tetragonal Ca2Cu3ZnP4 (#115) by DFT-r2SCAN → bulk modulus 94 GPa
monoclinic Y3AgSn3 (#12) by DFT-r2SCAN → electrons per atom (filled shells, Sn 5p) 3.1, band centre from the Fermi level (filled shells, Sn 5p) -2.62 eV
tetragonal Fr3Cu2Cl6 (#139) by r²SCAN+rVV10 → states at the Fermi level 0.13 per eV per atom
monoclinic La2ONAt (#12) by r²SCAN+rVV10 → electron mass (at 6° from the normal to the bc plane) 0.42 m_e, electron mass (along b) 0.43 m_e, electron mass (at 6° from c) 0.72 m_e